Calculated properties

With r²SCAN, we obtain for Zr3Co8In in P3m1 (no spin) a density of states within about 0.4 eV of the Fermi level of 1.275 states/eV per atom and an energy relative to the ferromagnetic start of 190.6 meV per Co atom.
With r²SCAN, we obtain for Cu4NiSi2S7 in C2, #5 a density of states within about 0.4 eV of the Fermi level of 0.328 states/eV per atom, a spin polarisation near the Fermi level of -20.26 % and a largest spin moment on one atom of 1.213 μB.